GaBr (C2/m) was studied in r2SCAN+rVV10, where its layer spacing in the crystal equals 6.22 Å and its shortest contact between layers equals 3.66 Å.

Cd$_2$Br$_3$Cl (Pm) was studied in r2SCAN+rVV10, where its layer spacing in the crystal equals 6.21 Å and its shortest contact between layers equals 3.81 Å.

SiS (Cmc21) was studied in r2SCAN+rVV10, where its layer spacing in the crystal equals 6.79 Å and its shortest contact between layers equals 3.75 Å.

AlPS$_4$ (P2$_1$/c) was studied in r2SCAN+rVV10, where its layer spacing in the crystal equals 6.01 Å and its shortest contact between layers equals 3.50 Å.

CaAl$_2$(NH$_2$)$_8$ (Pc) was studied in r2SCAN+rVV10, where its layer spacing in the crystal equals 6.19 Å and its shortest contact between layers equals 2.03 Å.

Within r2SCAN+rVV10, RbH2SBr (Pmma) is found to have a layer spacing in the crystal of 5.77 Å and a shortest contact between layers of 2.50 Å.

Within r2SCAN+rVV10, GaSeF (Pnnm) is found to have a layer spacing in the crystal of 5.86 Å and a shortest contact between layers of 2.76 Å.

Ca$_8$SnN$_2$ (Immm) was studied in r2SCAN+rVV10, where its layer spacing in the crystal equals 5.93 Å and its shortest contact between layers equals 4.01 Å.